rev-vdW-DF2 with HSE06 band edges gives As substituting for S in Ge$_{4}$SeS$_{3}$ [P$\bar{1}$, no. 2] (an ordered alloy, on the 2i site with 3 Ge neighbours at a mean 2.44 Å, with the pure elements as reservoirs) (remark: not checked against measurements) a defect formation energy with E$_{F}$ halfway between the VBM and CBM of 1.04 eV and a ground-state defect charge for E$_{F}$ − E$_{V}$ = E$_{g}$/2 of -1 e.
rev-vdW-DF2 with HSE06 band edges predicts that Au on Hf's site in HfZrO4 [P21] (an ordered alloy, with the pure elements as reservoirs) (remark: not checked against measurements) has a defect formation energy with E$_{F}$ halfway between the VBM and CBM of 10.82 eV and a ground-state defect charge for E$_{F}$ − E$_{V}$ = E$_{g}$/2 of -1 e.
rev-vdW-DF2 with HSE06 band edges gives Ir substituting for Ba in rhombohedral BaTiO$_{3}$ [R3m, no. 160] (with the pure elements as reservoirs) (remark: not checked against measurements) a defect formation energy with E$_{F}$ halfway between the VBM and CBM of 8.50 eV and a ground-state defect charge for E$_{F}$ − E$_{V}$ = E$_{g}$/2 of 1 e.
r²SCAN+rVV10 with HSE06 band edges gives Ca substituting for Sb in BiSbTe$_{3}$ [P2/m, no. 10] (an ordered alloy, with the pure elements as reservoirs) (remark: an unsure finite-size correction; not checked against measurements) a defect formation energy with E$_{F}$ halfway between the VBM and CBM of -3.26 eV and a ground-state defect charge for E$_{F}$ − E$_{V}$ = E$_{g}$/2 of -1 e.
HSE06 gives Li on Al's site in InAl3P4 [P-43m] (an ordered alloy, with the pure elements as reservoirs) (remark: not checked against measurements) a defect formation energy with E$_{F}$ halfway between the VBM and CBM of 1.98 eV, a ground-state defect charge for E$_{F}$ − E$_{V}$ = E$_{g}$/2 of -2 e, a ΔE$_{f}$(q = +4) with the Fermi energy at the VBM of 2.15 eV, a ΔE$_{f}$(q = +2) with the Fermi energy at the VBM of 2.52 eV, a ΔE$_{f}$(q = 0) with the Fermi energy at the VBM of 3.12 eV and a ΔE$_{f}$(q = -1) with the Fermi energy at the VBM of 3.56 eV.
r²SCAN with HSE06 band edges gives Pb substituting for In in InAl$_{3}$As$_{4}$ [P$\bar{4}$3m, no. 215] (an ordered alloy, with the pure elements as reservoirs) (remark: not checked against measurements) a defect formation energy with E$_{F}$ halfway between the VBM and CBM of 1.39 eV and a ground-state defect charge for E$_{F}$ − E$_{V}$ = E$_{g}$/2 of 1 e.
HSE06 predicts that Fe substituting for Mg in MgZn$_{3}$Se$_{4}$ [P$\bar{4}$3m, no. 215] (an ordered alloy, with the pure elements as reservoirs) (remark: a hybrid suits this metal reservoir poorly; not checked against measurements) has a defect formation energy with E$_{F}$ halfway between the VBM and CBM of 1.38 eV, a ground-state defect charge for E$_{F}$ − E$_{V}$ = E$_{g}$/2 of 0.00 e, a ΔE$_{f}$(q = +1) with the Fermi energy at the VBM of 0.86 eV and a ΔE$_{f}$(q = 0) with the Fermi energy at the VBM of 1.38 eV.
HSE06 predicts that interstitial Ti in 2H-MoTe2 [P63/mmc] (with the pure elements as reservoirs) (remark: a lower state may be missing; a hybrid suits this metal reservoir poorly; not checked against measurements) has a defect formation energy with E$_{F}$ halfway between the VBM and CBM of 0.25 eV, a ground-state defect charge for E$_{F}$ − E$_{V}$ = E$_{g}$/2 of 0.00 e, a ΔE$_{f}$(q = +2) with the Fermi energy at the VBM of -0.13 eV, a ΔE$_{f}$(q = 0) with the Fermi energy at the VBM of 0.25 eV, a ΔE$_{f}$(q = -1) with the Fermi energy at the VBM of 1.10 eV and a ΔE$_{f}$(q = -2) with the Fermi energy at the VBM of 2.23 eV.